{"formula": "O₄STe", "sg": "Ima2, #46", "case": "O vacancy defect (Vac(O)), site 8c at 0.07 0.64 0.5", "xc": "r²SCAN with HSE06 band edges", "remark": "By its imaginary polar vibration the perfect crystal would distort at 0 K, and these numbers are for the undistorted form", "(-1/-2) thermodynamic transition level above the valence band edge [eV]": 2.84, "(-1/-2) thermodynamic transition level below the conduction band edge [eV]": 1.52}
{"formula": "zinc blende indium arsenide", "case": "interstitial H (Hᵢ)", "xc": "r²SCAN+rVV10 with HSE06 band edges", "(+1/0) thermodynamic transition level above the valence band edge [eV]": 0.42, "donor ionization energy (+1/0) [eV]": 0.00}